{"formula": "MoIrCo5Al", "sg": "Amm2", "case": "-1.5% biaxial strain in the (100) plane, other dimensions held", "xc": "GAM", "energy relative to the unstrained cell [meV/atom]": 11.50, "mean in-plane stress, positive in tension [GPa]": -9.343}
{"formula": "SiTe", "sg": "C2", "case": "+1% uniaxial strain along [100], other dimensions held", "xc": "rVV10", "energy relative to the unstrained cell [meV/atom]": 0.376, "uniaxial stress, positive in tension [GPa]": 0.367}
{"formula": "MgCd2Zn3Te6", "sg": "Cm", "case": "-2.25% biaxial strain in the (010) plane, other dimensions held", "xc": "PET-OMat-S (machine-learned potential)", "energy relative to the unstrained cell [meV/atom]": 9.544, "mean in-plane stress, positive in tension [GPa]": -2.197}
{"formula": "Mn2CoInN", "sg": "P4/mmm", "case": "-2% biaxial strain in the (001) plane", "xc": "PET-OMat-S (machine-learned potential)", "energy relative to the unstrained cell [meV/atom]": 8.405, "mean in-plane stress, positive in tension [GPa]": -6.842}
{"formula": "kesterite CZTSe", "case": "-3% uniaxial strain along [100]", "xc": "vdW-DF2", "energy relative to the unstrained cell [meV/atom]": 2.434, "uniaxial stress, positive in tension [GPa]": -0.942}
{"formula": "CoNiV2Sb4", "sg": "P-3m1", "case": "-1.5% biaxial strain in the (0001) plane", "xc": "PET-OMAD-S (machine-learned potential)", "energy relative to the unstrained cell [meV/atom]": 3.541, "mean in-plane stress, positive in tension [GPa]": -2.082}
{"formula": "Ba2Sr4N3H3", "sg": "C2/m", "case": "+1.5% biaxial strain in the (010) plane", "xc": "r2SCAN+rVV10", "energy relative to the unstrained cell [meV/atom]": 2.282, "mean in-plane stress, positive in tension [GPa]": 1.179}
{"formula": "Zr5TaGe4", "sg": "P4/m", "case": "+2% biaxial strain in the (001) plane, other dimensions held", "xc": "PBEsol", "energy relative to the unstrained cell [meV/atom]": 14.75, "mean in-plane stress, positive in tension [GPa]": 6.439}
{"formula": "CoAg2Cu2", "sg": "I4/mmm", "case": "+2% biaxial strain in the (001) plane", "xc": "EAM (force field)", "energy relative to the unstrained cell [meV/atom]": 1.836, "mean in-plane stress, positive in tension [GPa]": 0.912}
{"formula": "BaPdS2", "sg": "Cmcm", "case": "-3% biaxial strain in the (001) plane, other dimensions held", "xc": "PBEsol", "energy relative to the unstrained cell [meV/atom]": 19.26, "mean in-plane stress, positive in tension [GPa]": -4.381}
{"formula": "Cd4GeSiO8", "sg": "P2/m", "case": "+1.6% biaxial strain in the (010) plane", "xc": "PET-MAD-S 1.6 (machine-learned potential)", "energy relative to the unstrained cell [meV/atom]": 6.553, "mean in-plane stress, positive in tension [GPa]": 5.763}
{"formula": "alpha-arsenic telluride", "case": "-1.6% biaxial strain in the (100) plane", "xc": "r2SCAN+D3(BJ)", "energy relative to the unstrained cell [meV/atom]": 4.166, "mean in-plane stress, positive in tension [GPa]": -1.447}
{"formula": "CdHg4Se5", "sg": "I-4", "case": "-3% biaxial strain in the (001) plane", "xc": "Stillinger-Weber (force field)", "energy relative to the unstrained cell [meV/atom]": 11.40, "mean in-plane stress, positive in tension [GPa]": -2.205}
{"formula": "Mg4RhPd2Ag", "sg": "R-3m", "case": "+1% biaxial strain in the (0001) plane", "xc": "PET-OMat-S (machine-learned potential)", "energy relative to the unstrained cell [meV/atom]": 1.811, "mean in-plane stress, positive in tension [GPa]": 1.756}
{"formula": "W5Mo", "sg": "C2/m", "case": "+3.6% biaxial strain in the (100) plane", "xc": "PET-OMat-S (machine-learned potential)", "energy relative to the unstrained cell [meV/atom]": 63.09, "mean in-plane stress, positive in tension [GPa]": 16.45}
{"formula": "MnRu2Ga", "sg": "R-3m", "case": "+1.5% biaxial strain in the (10-10) plane", "xc": "PET-OMat-S (machine-learned potential)", "energy relative to the unstrained cell [meV/atom]": 7.360, "mean in-plane stress, positive in tension [GPa]": 5.708}